DFT results

| Formula | Symmetry | Case | Method | Remark | Isotropic ²⁹Si hyperfine coupling a [MHz] | Axial ²⁹Si hyperfine coupling b (A∥ = a + 2b) [MHz] |
|---|---|---|---|---|---|---|
| 4H-SiC | P6₃mc | Mg substitutional on Si next to a P substitutional on C, 4H polytype, charge +1, spin 1, on the quasi-cubic site of C and the quasi-cubic site of Si, about Cs symmetry, nucleus: Si with 4 C at 1.86 to 1.92 Å, 1.89 Å from the atom with the most spin, mean of 2 alike | hybrid DFT (HSE06) | the isotropic part lacks core polarization | 12.6 | -0.98 |